Simulation summary

amorphous SiO2 bearing 4.1 Si-CH3 per nm², with adsorbed XeF2, coverage 0.69 per nm², reacted: split into Xe (unbound), CH3F (with CH3 from the surface, unbound) and F (on Si), 2 Xe-F bonds opened / HSE06-D3//r²SCAN+rVV10 (remark: not checked against measurements; one small patch, and a learned potential made the glass; other products may be lower) / adsorption energy of the reacted state relative to the gas-phase molecule (negative if exothermic): -6.62 eV
SOCl2 adsorbed on Si(100)-(2×1), with one H on each dimer atom, coverage 0.85 per nm², reacted: split into SOCl (on Si) and Cl (on Si), 1 S-Cl bond opened / HSE06-D3//r²SCAN+rVV10 (remark: not checked against measurements; other products may be lower) / adsorption energy of the reacted state relative to the gas-phase molecule (negative if exothermic): -2.08 eV